compound  symmetry  case  functional  remark  result
amorphous In-Zn oxide (In:Zn = 1:3)  -  In atom (with a share of the trapped electrons; neighbours O at 2.11, 2.12, 2.16, 2.36 and 2.44 Å; nearest metal In at 2.79 Å; 4.25 Å from the defect) at interstitial H (charge -1; as a hydroxyl; nearest metals Zn at 2.4 Å, Zn at 2.5 Å, Zn at 2.6 Å, Zn at 2.6 Å and Zn at 2.7 Å)  r2SCAN ΔSCF  not checked against measurements; a learned potential made the glass; it may ionize in a larger cell; metals trap two of the electrons, and in HSE06 such forms are almost never as stable as charge +1; without the cell's charged background, about 0.2 eV higher per unit of positive charge  core-level In 3d binding-energy shift (relative to its element's mean in the defect-free film) -0.47 eV
W(110) with its terrace covered by 3.5 Br per nm²  -  etch step *WBr3 + *Br → WBr4(g) (the W is an adatom, and takes Br from the terrace), 1.13 nm² cell  r2SCAN+rVV10  not checked against measurements; the initial surface has a lower form; the open-shell product is less sure  reaction energy (to the separated products) 6.28 eV
clean Si(100) (p(2×2), buckled dimers)  -  recoil ejection of Si from the surface, kick along the outward normal to the Si atom, which has 4 Si-Si bonds to the surface and lies 1.46 Å below the highest atom, 1.18 nm² cell at 0 K  PBEsol on r2SCAN geometries  the same calculation in r2SCAN missed its lab check on differences between elements' cohesive energies  frozen-atom removal energy (to take neutral Si far away with every atom frozen) 8.19 eV
InGaZnO₄ (amorphous)  -  O atom (neighbours Ga at 1.98 Å (which has 5 O), Zn at 2.01 Å (4 O), In at 2.11 Å (5 O), In at 2.53 Å (6 O); 2.36 Å from the defect) at interstitial H (charge 0; as H on metal; nearest metals Zn at 1.7 Å, Ga at 2.4 Å, In at 2.7 Å, Zn at 2.8 Å and Ga at 2.9 Å)  r²SCAN  a learned potential made the glass; the structure isn't a minimum in HSE06; this form is never the stable one in HSE06  isotropic ¹⁷O hyperfine coupling -67.0 MHz; principal ¹⁷O hyperfine value (smallest in size) -39.0 MHz; principal ¹⁷O hyperfine value (middle in size) -40.0 MHz; principal ¹⁷O hyperfine value (largest in size) -122 MHz
the gas-phase reaction SiF3(OiPr) → SiF3(OH) + propene  -  -  PBE0-D3(BJ)  not checked against measurements  reaction enthalpy at 298 K 71.3 kJ/mol; reaction entropy at 298 K and 1 bar 173 J/(mol K)
N,N'-diisopropylformamidine adsorbed on α-cristobalite SiO2(101) with 4.9 single silanols per nm²  -  coverage 0.61 per nm², intact  rev-vdW-DF2//r2SCAN+rVV10  the same calculation in r2SCAN+rVV10 missed its lab check  adsorption energy (negative if bound) -1.13 eV
PF₃ adsorbed on Ru(0001) already carrying 5.9 P adatoms per square nanometre  -  1.02 nm² cell  rev-vdW-DF2  this method missed its lab check on clean surfaces; the surface itself rearranges; an adsorbed state may be short-lived  adsorption energy (negative if bound) -1.44 eV; change in adsorption energy from the clean surface (positive if weaker) 0.37 eV
isolated Co(ads) at step B (triangular microfacet) of Pt(111)  -  -  r2SCAN+rVV10  this method missed its lab check on metal adatoms; the slab's magnetism may be an artefact  adsorption energy at the step's foot, from the free atom (negative if bound) -4.809 eV
carbon-bridged OSG (SiCOH) with bridging CH₂:O = 1:3 (model Si₃₂C₁₆O₄₈H₃₂)  -  one NH3 molecule, at one cell's lowest site, centred 2.22 Å from the nearest atom of the undisturbed glass, closest contact H to H 2.28 Å, at rest  r2SCAN+rVV10  the glass is a bond-switching model  harmonic wavenumber of the guest with the glass held still (7th highest mode) 300 cm-1; harmonic wavenumber of the guest with the glass held still (8th highest mode) 250 cm-1; harmonic wavenumber of the guest with the glass held still (9th highest mode) 180 cm-1; harmonic wavenumber of the guest with the glass held still (10th highest mode) 160 cm-1; harmonic wavenumber of the guest with the glass held still (11th highest mode) 100 cm-1; harmonic wavenumber of the guest with the glass held still (12th highest mode) 70 cm-1
solid Cd(Me)2  -  molecular crystal, space group P21/c, 4 formula units per primitive cell  PBE0-D4//rev-vdW-DF2  the same calculation in rev-vdW-DF2 missed its lab check on differences between like compounds  static sublimation energy (no vibrations) 53.4 kJ/mol; sublimation enthalpy at 298 K 48.5 kJ/mol; D4 dispersion part of the static sublimation energy 46.8 kJ/mol
CoSi (cobalt monosilicide)  P2₁3, no. 198  vanadium substituting for Co  r²SCAN  it's magnetic in only some functionals  relaxation volume (216-site supercell) 7.6 Å³; distance from the defect atom to the nearest Si atom 2.35 Å; Bader charge of the V defect atom 0.89 e; local magnetic moment of the V defect atom along the cell's 1.52 μB
the gas-phase dissociation HtBu-amd → tBu-amd + H  -  parent molecule: N,N'-di-tert-butylacetamidine  r2SCAN-D4//ωB97X-D3(BJ)  not checked against measurements  bond dissociation energy at 0 K 3.97 eV